crystal & symmetry & system & functional & remark & distance between C and its nearest neighbor O in the +4 charge state [Å] & C off-site displacement, q = +4 [Å] & distance between C and its nearest neighbor O in the +2 charge state [Å] & C off-site displacement, q = +2 [Å] & distance between C and its nearest neighbor O in the +1 charge state [Å] & C off-site displacement, q = +1 [Å] \\
\hline
Zn2SnO4 & P4122 & C on Sn's site & HSE06 hybrid DFT & this charge state isn't settled & 1.27 & 1.32 & 1.27 & 1.15 & 1.28 & 1.19 \\